YbFeIn2 (space group Cmcm)
functional: MACE-MPA-0 (machine-learned potential)
G_Hill: 26.59 GPa
aggregate Young's modulus Y (VRH): 68.56 GPa
Poisson's ratio (Voigt–Reuss–Hill average): 0.289
longitudinal wave velocity of the polycrystalline aggregate: 3.286 km s⁻¹
transverse sound velocity vt of the polycrystalline aggregate: 1.790 km s⁻¹
Debye temperature from elastic constants: 209.2 K

Ga₄AlBP₆ (space group P3m1)
functional: PET-OMat-S (machine-learned potential)
G_Hill: 51.70 GPa
aggregate Young's modulus Y (VRH): 128.7 GPa
C11: 153.1 GPa
C12: 49.27 GPa
C13: 41.01 GPa
C33: 187.5 GPa

Ti2TaNbNi2Ge10 (space group I4/mmm)
functional: PBEsol
cell volume per atom: 15.5 Å³ per atom

Au2ZnGa3 (space group Pn-3m)
functional: optB88-vdW
cell volume per atom: 19.8 Å³ per atom

HfZrV₂Se₈ (space group P2/m), P = 3 GPa
functional: HSE06+D3(BJ)
max. atomic spin moment ms: 1.400 Bohr magnetons

Au2Ge (space group Fm-3m)
functional: BLYP
heat of formation: 0.18 eV atom⁻¹

Zn₃InFeO₆ (space group R3m)
functional: PET-OMat-S (machine-learned potential)
G_Hill: 49.93 GPa
aggregate Young's modulus Y (VRH): 133.8 GPa
C11: 213.9 GPa
C12: 121.9 GPa
C13: 91.38 GPa
C33: 219.8 GPa

Sc₂MnGa (space group P4/mmm)
functional: MACE-MPA-0 (machine-learned potential)
remark: without LO-TO splitting
highest Γ-point phonon frequency: 192 cm⁻¹

Ga₆NP₅ (space group P3m1), ε_biax = -1% in the (0001) plane
functional: PBEsol
cell volume per atom: 18.3 Å³ per atom

Na2AuGaF6 (space group C2/m), -1% biaxial strain in the (100) plane
functional: r2SCAN
calculated Eg: 3.24 eV

Hg₂TeS (space group P4/mmm)
functional: r2SCAN
crystal density: 9.326 g/cm³
average nearest-neighbor distance: 2.910 Å
a-axis length: 4.142 Å
c-axis lattice parameter: 5.821 Å
mean distance between the mercury site and the 6 closest atoms: 2.923 Å

Lu₄Co₂NiZn (space group R3̄m)
functional: r2SCAN
C33: 167.0 GPa
C44: 49.24 GPa
Poisson's ratio (Voigt–Reuss–Hill average): 0.291
longitudinal wave velocity of the polycrystalline aggregate: 3.888 km s⁻¹
transverse sound velocity vt of the polycrystalline aggregate: 2.110 km s⁻¹
Debye temperature from elastic constants: 268.0 K

FeZn13 (space group C2/m)
functional: r2SCAN+rVV10
DOS near EF (about ±0.4 eV): 0.269 states/eV per atom

Co₂Ag₂Ru₃ (space group Cm)
functional: HSEsol
remark: doubtful: it relaxed to a cell whose proportions differ from the given one's by over 8%
DOS near EF (about ±0.2 eV): 0.479 states/eV per atom
spin polarization near the Fermi level: -20.32 %
max. atomic spin moment ms: 2.251 Bohr magnetons

HfTi₃C₂N₂ (space group Pmmm), ε_biax = +0.5% in the (001) plane
functional: r2SCAN
DOS near EF (about ±0.2 eV): 0.283 states/eV per atom
strain energy: 0.926 meV atom⁻¹
mean biaxial stress (tension positive): 2.998 GPa

Nb₁₀W (space group C2/m)
functional: r2SCAN
DOS near EF (about ±0.4 eV): 1.276 states/eV per atom

Y₄Pt₄GaSn (space group P4/mnc)
functional: OFR2
DOS near EF (about ±0.4 eV): 0.554 states/eV per atom

La₂MnPt₃As₄ (space group P4̄m2), FM state
functional: PBEsol
magnetization M: 0.37 Bohr magnetons per atom

ScNiTiSi₂ (space group C2/m)
functional: r2SCAN
mean distance between the nickel site and the 4 closest atoms: 2.296 Å

LiLuO₂ (space group I4₁/amd), ε_biax = +0.75% in the (110) plane
functional: HSE06
calculated Eg: 5.67 eV

SrCuInS₃ (space group Cmcm)
functional: PBEsol
remark: doubtful
direction-averaged hole mass mh (harmonic mean): 0.745 mₑ

1T-hafnium(IV) selenide (space group P3̄m1), +1.5% strain applied along the [11̄00] axis
functional: LDA
strain energy: 1.962 meV atom⁻¹
uniaxial normal stress (compression negative): 1.837 GPa

Ag₅Se₂Cl (space group C2/m)
functional: mBJ
direction-averaged hole mass mh (harmonic mean): 1.019 mₑ

MnFe₂ (space group Fmmm), ε_biax = +1.6% in the (001) plane
functional: PBEsol
magnetization M: 1.69 Bohr magnetons per atom

MnIn2S2Se2 (space group C2), spins parallel
functional: PBEsol
cell volume per atom: 25.5 Å³ per atom

ScInS₂ (space group P6₃/mmc), ε_biax = -0.5% in the (101̄0) plane
functional: r2SCAN+rVV10+SOC
direction-averaged hole mass mh (harmonic mean): 0.281 mₑ
strain energy: 0.413 meV atom⁻¹
mean biaxial stress (tension positive): -0.603 GPa

V₂IrNi₂Si₄ (space group P3m1), +1% strain applied along the [0001] axis
functional: vdW-DF-C09
DOS near EF (about ±0.2 eV): 0.546 states/eV per atom
spin polarization near the Fermi level: 40.10 %
max. atomic spin moment ms: 0.655 Bohr magnetons

rock-salt indium mononitride, (001) plane strained biaxially by -2.4%, remaining dimensions unchanged
functional: GFN1-xTB (tight binding)
lowest optical phonon frequency at Γ (imaginary shown as negative): 235.4 cm⁻¹

Hf₂Ti₄NiSb (space group Pm), ε_biax = -0.8% in the (100) plane
functional: PBEsol
cell volume per atom: 16.9 Å³ per atom

Hf5Al (space group P-62m)
functional: r2SCAN
heat of formation: -0.12 eV atom⁻¹

Ta2NbMo5 (space group I4/mmm)
functional: HSE06
DOS near EF (about ±0.2 eV): 0.449 states/eV per atom
G_Hill: 100.5 GPa
aggregate Young's modulus Y (VRH): 266.6 GPa
C11: 384.8 GPa
C12: 230.7 GPa
C13: 155.7 GPa

CsKInBi (space group R3m)
functional: PBEsol
crystal density: 4.846 g/cm³
average nearest-neighbor distance: 3.388 Å
a-axis length: 5.275 Å
c-axis lattice parameter: 21.15 Å
mean distance between the potassium site and the 6 closest atoms: 3.508 Å